According to PBEsol ΔSCF on HSE06 geometries, a Ga atom (bonded to 3 N at 1.98 to 2.03 Å and 1 Ga at 2.62 Å; 1.8 Å from the defect's centre; 3.8 Å into the GaN from the interface) at an N vacancy (charge -1; 4.4 Å into the GaN from the interface) in a stack of SiO2 on (1-100) GaN (remark: atoms' shifts narrowly missed their lab check; one small model of the interface) has an E_B(Ga 2p, with defect) − E_B(Ga 2p, same atom without defect) of -0.89 eV, an initial-state component of the Ga 2p CLS vs. the same atom in the defect-free cell of -0.40 eV and a final-state term of ΔE_B(Ga 2p) relative to the same atom in the defect-free model of -0.49 eV.
According to HSE06 ΔSCF on r2SCAN geometries, a Ga atom (neighbours O at 1.83, 1.83, 1.85 and 1.88 Å; nearest metal Ga at 2.88 Å; 1.93 Å from the defect) at an O vacancy (charge +2; the missing O was bonded to 2 Ga and 1 Zn; nearest metals Ga at 1.9 Å, Ga at 2.2 Å, Zn at 2.5 Å, Ga at 3.4 Å and Ga at 3.5 Å) in non-crystalline Ga-Zn oxide of metal composition Ga:Zn = 2:1 (remark: not checked against measurements; a learned potential made the glass; without the cell's charged background, about 0.2 eV higher per unit of positive charge) has a Ga 2p core-level binding energy shift relative to the Ga average in the defect-free film of 0.62 eV.